DFT results

one iridium atom incorporated on the nickel sublattice of NiSi at 1.7 Å below the Ni/Si-terminated (111) face, axes chosen so that b < a < c
functional: rev-vdW-DF2
Δz of Ir from the topmost clean-surface atoms (positive outward): -1.52 Å
displacement Δr of Ir from its nominal lattice site: 0.18 Å
Ir–Si nearest-neighbour distance: 2.34 Å
Ir–Ni nearest-neighbour distance: 2.71 Å
Ir Bader charge: -1.56 e
greatest distance moved by a host atom: 0.31 Å